Compound & Case & Method & Remark & Result \\
\hline
CH2N on Si-terminated C54-TiSi2(111) & - & rev-vdW-DF2 & - & adsorbate net charge from Bader charge analysis -1.55 e; ΔΦ upon adsorption (1 adsorbate per 1.36 nm²) -0.24 eV; highest adsorbate normal-mode frequency (harmonic approximation) 3089 cm-1 \\
MoBr2 adsorbed on the Mo(321) surface & - & rev-vdW-DF2 & some starts fell apart, so it may be short-lived & adsorbate net charge from Bader charge analysis -0.78 e; ΔΦ upon adsorption (1 adsorbate per 1.11 nm²) 0.09 eV; highest adsorbate normal-mode frequency (harmonic approximation) 222 cm-1 \\
AlMe3 adsorbed on bare Ni(111) & intact molecule, surface coverage 1.20 nm^-2 & r2SCAN+rVV10 & at best metastable, as a reacted form is lower in r2SCAN+rVV10 & Q_Bader(adsorbate), net 0.45 e; adsorbate-induced work-function shift, Δφ -0.74 eV; adsorbate magnetic moment, Hirshfeld spin analysis, magnitude 0.00 μ_B \\
iPrOH adsorbed on bare rutile SnO2(110) & coverage 0.78 per nm², intact & r2SCAN+rVV10 & - & Q_Bader(adsorbate), net 0.07 e; vacuum energy level shift on adsorption -0.78 eV \\
SiClF2 adsorbed on Si-terminated MnP-type RhSi(011) (axes b < a < c) & - & rev-vdW-DF2 & some starts fell apart, so it may be short-lived & adsorbate net charge from Bader charge analysis -0.12 e; ΔΦ upon adsorption (1 adsorbate per 1.58 nm²) 0.17 eV; highest adsorbate normal-mode frequency (harmonic approximation) 845 cm-1 \\
MoCl5 on the Si-terminated (110) surface of Mo3Si precovered with 5.2 I/nm² & supercell area of 1.35 nm² & rev-vdW-DF2 & an adsorbed state may be short-lived & adsorbate net charge from Bader charge analysis -0.89 e; ΔWF on adsorption 0.80 eV; highest adsorbate normal-mode frequency (harmonic approximation) 363 cm-1 \\
CH3 on Ru(0001)-(1×1)-H with H in fcc hollow sites & intact molecule, surface coverage 0.99 nm^-2 & r2SCAN+rVV10 & at best metastable, as a reacted form is lower in r2SCAN+rVV10 & Q_Bader(adsorbate), net -0.12 e; adsorbate-induced work-function shift, Δφ -0.14 eV; adsorbate magnetic moment, Hirshfeld spin analysis, magnitude 0.00 μ_B \\
Ti(N(CH3)2)2Cl adsorbed on N/Ti-terminated TiN(100) & - & rev-vdW-DF2 & - & adsorbate net charge from Bader charge analysis -0.21 e; ΔΦ upon adsorption (1 adsorbate per 1.07 nm²) -0.26 eV; highest adsorbate normal-mode frequency (harmonic approximation) 3055 cm-1 \\
CHC adsorbed on Cu(111) & - & rev-vdW-DF2 & - & adsorbate net charge from Bader charge analysis -0.63 e; ΔΦ upon adsorption (1 adsorbate per 0.9 nm²) -0.28 eV; highest adsorbate normal-mode frequency (harmonic approximation) 3140 cm-1 \\
BuSH adsorbed on amorphous SiO2 with 4.1 F per nm² & intact molecule, surface coverage 0.69 nm^-2 & r2SCAN+rVV10 & one small patch, and a learned potential made the glass; the surface is metastable, as it has a lower form & Q_Bader(adsorbate), net 0.04 e; vacuum energy level shift on adsorption -0.13 eV \\
SiN on Al/Co-terminated CoAl(110) & - & rev-vdW-DF2 & - & adsorbate net charge from Bader charge analysis -1.10 e; ΔΦ upon adsorption (1 adsorbate per 0.91 nm²) -0.04 eV; highest adsorbate normal-mode frequency (harmonic approximation) 980 cm-1 \\
AlCl3 adsorbed on θ-TaN(0001), with a full layer of NH in the places of the next N & coverage 1.12 per nm², intact & r2SCAN+rVV10 & an idealized termination; a bond of the surface opens & Q_Bader(adsorbate), net 0.02 e; adsorbate-induced work-function shift, Δφ 2.53 eV \\